Computed values

compound  case  method  remark  result
a-HfO$_{2}$ with a surface OH coverage of 6.7 per nm²  reaction HfCl4 → HfCl3* + Cl* at a full inhibitor layer of HCOOH (bound by HCOOH + OH* → CHO2* + H2O; 6.7 per nm²), cell footprint 1.19 nm², gas pressure set to 10 Pa  transition-state theory on HSE06-D3(BJ)//r²SCAN+rVV10  not checked against measurements; from a constrained structure, not a true saddle; one patch of a glass that a learned potential made; other bonds change too; the product can fall back, so it assumes a further step that takes 1 s; with estimated vibrations  log10 of the net rate per site in s⁻¹, ignoring competing reactions (150 °C) -14.9; log10 of the net rate per site in s⁻¹, ignoring competing reactions (250 °C) -14.4; log10 of the net rate per site in s⁻¹, ignoring competing reactions (350 °C) -14.2
TiN(111), with a full layer of O in the places of the next N, and H on one O in three, carrying the product of O-H* + Mo(NMe2)4 → O-Mo(NMe2)3* + HNMe2  reaction Mo(NMe2)3* + H2 → MoH(NMe2)2* + HNMe2, 0.93 nm² cell  r²SCAN+rVV10  the precursor's own reaction is doubtful  Bader charge of the reacting Mo atom at the transition state 2.01 e; Bader charge of the reacting N atom at the transition state -1.15 e
methyl-terminated amorphous SiO$_{2}$ with residual OH (2.8 Si-CH$_{3}$ and 1.4 OH per nm²), a model of SiOCH  tricarbonyl(trimethylenemethane)ruthenium adsorbed on a full inhibitor layer of (3-aminopropyl)triethoxysilane (bound by APTES + H* → SiC7H18NO2* + C2H6O; 0.7 per nm²), cell footprint 1.45 nm², gas pressure set to 10 Pa  transition-state theory on rev-vdW-DF2//r²SCAN+rVV10  not checked against measurements; one patch of a glass that a learned potential made; the slab may have a lower form; with estimated vibrations  log10 of the equilibrium fractional coverage by the intact molecule, ignoring reactions (250 °C) -8.7
bare W(110)  reaction Hf(MeCp)2Me2 → C14H19Hf* + H* (by C-H scission; Hf(MeCp)2Me2 = dimethylbis(methylcyclopentadienyl)hafnium) at a full inhibitor layer of bis(dimethylamino)dimethylsilane (bound by SiMe2(NMe2)2 → SiC4H12N* + C2H6N*; 1.3 per nm²), less one molecule per cell,, 1.48 nm² cell  rev-vdW-DF2//r²SCAN+rVV10  not checked against measurements  reaction energy (from the separated reactants to the adsorbed products) -2.26 eV